Computed values

According to GGA-PBEsol, tetragonal MnSrSbF (space group #129) (under uniaxial strain of -3% in the [001] direction) has a lattice parameter along the a axis of 4.251 Å, a unit cell dimension c of 9.086 Å, a mass per unit volume of 5.729 g/cm³, a mean NN distance of 2.568 Å, a smallest first-neighbour distance of manganese of 2.650 Å and a first-shell Mn bond distance (max.) of 3.006 Å.